the reaction CCCC* → CCC* + C* on Al/Rh-terminated RhAl(110) was studied in harmonic transition-state theory on RPBE//rev-vdW-DF2, where its log₁₀ of the forward rate constant kf (s⁻¹) at 200 °C equals -11.6, its log₁₀ of the forward rate constant kf (s⁻¹) at 300 °C equals -7.4, its log₁₀ of the forward rate constant kf (s⁻¹) at 400 °C equals -4.4 and its log10 of the site-normalized backward rate constant in s⁻¹ at unit coverages, 300 °C equals 7.2.
Within LAK on r2SCAN geometries, a Zn atom (neighbours O at 1.92, 1.98, 2.02 and 2.04 Å; nearest metal Ga at 2.89 Å; 4.64 Å from the defect) at an O vacancy holding two H (charge +1; as H2; the missing O was bonded to 3 Ga; nearest metals Ga at 1.9 Å, Ga at 2.4 Å, Ga at 2.8 Å, Ga at 3.0 Å and Ga at 3.2 Å) in amorphous mixed oxide of indium, gallium and zinc in the atomic proportions 1:4:1 (remark: a learned potential made the glass; this form is never the stable one in HSE06) is found to have a s-projected atomic spin population (PAW sphere) of 0.002 electrons, a p-projected spin density integrated over the atomic PAW sphere of 0.001 electrons and a d-projected spin population within the atomic PAW sphere of 0.001 electrons.
Within RPBE on r2SCAN+rVV10 geometries, a (001)-oriented SrRuO₃/P4mm-BaTiO₃/SrRuO₃ heterostructure with SrO-terminated electrodes under short-circuit boundary conditions (17 cation planes thick, ending in TiO2, cubic perovskite SrRuO3 strained to fit the film, abrupt single-domain model, with Hf in place of all the outermost cations at its top interface) (remark: not checked against measurements; a band edge may be pinned at the Fermi level) is found to have a ΦBn(P↑) − ΦBn(P↓), averaged over both interfaces of 0.06 eV.
Within ωB97M-V//ωB97X-D3(BJ), gaseous AuMe2 (name: dimethylgold) is found to have a C(2p) character of the hole left by vertical ionisation of 67 %, an Au(5d) character of the hole left by vertical ionisation of 23 %, a C(2s) character of the hole left by vertical ionisation of 4 % and an RMS radius of the orbital vacated by vertical ionization of 2.0 angstrom.
Within r2SCAN+rVV10, one Cu atom on free-standing graphene with a divacancy whose 4 rim atoms each carry one H (at the transition state for passing through) (remark: the spin state depends on the k-mesh) is found to have a Hirshfeld spin moment of Cu of 0.07 μ_B and a M_tot of 0.02 μ_B.
the aqueous reaction CH3C(O)OOH + H13FSi9 (SMILES F[Si]12[SiH2][SiH]3[SiH2][SiH]([SiH2][SiH]1[SiH2]3)[SiH2]2) → CH3COOH + H13FOSi9 (SMILES F[Si]12O[SiH2][SiH]3[SiH2][SiH]([SiH2][SiH]1[SiH2]3)[SiH2]2) (1 M undissociated species in pure water, implicit solvent only) was studied in DLPNO-CCSD(T)/CBS//B3LYP-D4 plus ωB97M-V/SMD solvation (remark: checked against only a few measurements), where its ΔrG(25 °C) equals -514.6 kJ mol⁻¹.
The etch step *TaBr3 + *Br → TaBr4(g) (the Ta is an adatom, and takes Br from the terrace) on Ta(110) at a terrace loading of 3.3 Br/nm² (1.23 nm² supercell) was studied in RPBE//r2SCAN+rVV10 (remark: not checked against measurements; a lower path may exist; a structure isn't fully relaxed; its electronic state is in doubt; the saddle may be that of another motion), where its activation energy Ea equals 0.41 eV and its reverse activation barrier relative to the adsorbed products equals 0.10 eV.
the reaction PH3* → PH2* + H* on Ni/Si-terminated NiSi(111) was studied in RPBE//rev-vdW-DF2 (remark: not checked against measurements), where its reaction energy relative to isolated adsorbed species, without coadsorbate interactions equals -0.85 eV.
the Σ51 (551)[1-10] symmetric tilt grain boundary in diamond-cubic Ge was studied in r²SCAN (remark: not checked against measurements), where its work of separation per unit area equals 2.03 J/m².
Within HSE06, O on N's site in a stack of amorphous ZrO₂ between TiN(001) electrodes (N = 8.6×10¹³ cm⁻², inside the electrode at 4.2 Å from interface 1, first shell of 6 Ti) (remark: one site in one model) is found to have a qB(O), the net Bader charge of -1.50 e.
A surface Si atom (bonded to 4 Co and 3 Si, and to Mo of the adsorbate; 1.5 Å below the adsorbate-free surface's top heavy atom) beside intact adsorbed MoO2Cl2 on pristine CoSi₂(111) terminated by a complete Si–Co–Si triple layer (adsorbed at an areal density of 0.91/nm²) was studied in PBEsol ΔSCF on r2SCAN+rVV10 geometries (remark: its lab check passed, but had no case like this; partly dissociated, with a bond stretched by over 18%), where its Si 2p3/2 core-level binding energy relative to EF (calibrated against one experimental peak) equals 99.63 eV and its Si 2p3/2 CLS relative to the substrate component equals 0.06 eV.
the Σ21 (541)[-111] symmetric tilt grain boundary in rock-salt TiN was studied in r²SCAN (remark: not checked against measurements), where its work of separation per unit area equals 2.62 J/m².
Within one-shot HSE06 on r2SCAN+rVV10 orbitals and geometries, a slab model of the orthorhombic Pca21 ZrO₂ (101) surface (free-standing, 8 cation layers) (polar axis [001], NH occupying surface O sites at a coverage of 1 per 37 Å² on each face) (remark: not checked against measurements; includes the effect of the field from its faces' net charge; it may have no barrier to the lower form; only metastable) is found to have a slab excess energy over the bulk crystal and isolated NH₃ and H₂O at 0 K, divided by the combined area of both faces of 2.195 J/m², an energy with respect to the bulk monoclinic (P21/c) phase and isolated NH₃ and H₂O molecules at 0 K of 697.3 meV per cation and a reaction energy relative to the bare film per O replaced by NH, with NH₃ consumed and H₂O released (negative if favorable) of 0.959 eV.
The ligand transfer F* + Si(CH3)4 → CH3* + SiF(CH3)3, which hands CH3 to a top Zn atom (originally bonded to 5 F) on ZnF₂ (110) surface (1.65 nm² supercell) was studied in r2SCAN+rVV10 (remark: this method missed its lab check on barriers), where its reaction barrier with respect to the adsorbed reactant equals 1.79 eV, its relative energy of the transition state, with the separated reactants as zero equals 0.78 eV, its reverse activation barrier relative to the adsorbed products equals 1.34 eV and its Ea,overall (largest rise from any state to a later one, incl. desorption) equals 1.79 eV.
the aqueous cleavage of the Si-H bond of Si(SiH3)3-H (a cluster model of silicon) by HF (3 further explicit waters, etchant at 1 mol/L, direct path with no adduct) was studied in PBE0-D3(BJ)/SMD//B3LYP-D4 (remark: this method missed its lab check), where its overall free-energy barrier ΔG‡ (25 °C, largest climb from the reactants or any earlier minimum) equals 106.4 kJ mol⁻¹ and its log10 of the pseudo-first-order Eyring rate constant per bond in s⁻¹ at 25 °C and 1 mol/L etchant equals -5.9.
the ligand exchange reaction [Pb(H₂O)₆]²⁺ + C₂H₃N₃ → [Pb(C₂H₃N₃)(H₂O)₅]²⁺ + H₂O in water (ligand, in any protonation state: 1,2,4-triazole) was studied in DLPNO-CCSD(T)/CBS//B3LYP-D4 plus ωB97M-V/SMD solvation with no outer waters (remark: the same calculation in ωB97M-V/SMD missed its lab check; the method's mean absolute error on like measurements is 9.5 log units), where its base-10 logarithm of the binding constant K at 25 °C equals -0.9.